{"formula": "polar o-phase (Pca21) HfO₂ (101) film with 8 layers of metal ions and vacuum on both sides", "case": "c-axis polarization, 1 NH₃ added to each side of the slab, in-plane cell area 36 Å²", "xc": "PBEsol on r²SCAN+rVV10 geometries", "remark": "not checked against measurements; includes the effect of the field from its faces' net charge; it may have no barrier to the lower form; only metastable", "slab energy in excess of the bulk crystal and free NH₃ at 0 K, divided by the total area of both surfaces [J/m^2]": 1.232, "energy above the monoclinic bulk (space group P21/c), with NH₃ referenced to the free molecule at 0 K [meV per cation]": 409.8, "mean NH₃ uptake energy per molecule, relative to the adsorbate-free film (negative if downhill) [eV]": -1.676}
{"formula": "gaseous HfCl3(NSi2H6)⁻", "case": "doublet, anion of: trichloro(disilylamido)hafnium", "xc": "ωB97X-D3(BJ)", "Hf Hirshfeld charge [e]": 0.42, "lowest net atomic charge on Cl from Hirshfeld population analysis [e]": -0.34, "max. Hirshfeld charge on one Cl atom [e]": -0.30, "Hirshfeld charge on the disilylamido ligand [e]": -0.49, "Hirshfeld spin population ρ_spin(Hf)": 0.82, "minimum stockholder (Hirshfeld) spin population at an individual Cl atom": 0.03}